Calculated properties

the gas-phase dissociation Fe(CO)5⁺ → Fe(CO)4⁺ + CO; ωB97M-V//ωB97X-D3(BJ) (remark: not checked against measurements; far from the other functionals; the double hybrid and the other functionals disagree; may be wrong, to judge by measurements; a ground state's spin is unsure); energy change on dissociation at 0 K: 0.99 eV
the gas-phase dissociation AsOBr⁺ → AsO + Br⁺; ωB97M-V//ωB97X-D3(BJ) (remark: not checked against measurements); energy change on dissociation at 0 K: 4.07 eV